First-principles data

bare TiN(100) slab, reaction [C2H6N]* + Ru(PhEt)(Et-chd) → [C2H6N]Ru(PhEt)* + Et-chd (Ru(PhEt)(Et-chd) = (1-ethyl-1,4-cyclohexadiene)(ethylbenzene)ruthenium) at a full inhibitor layer of bis(dimethylamino)dimethylsilane (bound by SiMe2(NMe2)2 → SiC4H12N* + C2H6N*; 1.1 per nm²), 1.78 nm² slab cell, gas phase at 10 Pa | transition-state theory on rev-vdW-DF2//r2SCAN+rVV10 (remark: not checked against measurements; from a constrained structure, not a true saddle; its electronic state is in doubt; with estimated vibrations) | log10 of the rate constant of the reaction from the adsorbed state in s⁻¹ (250 °C): -16.0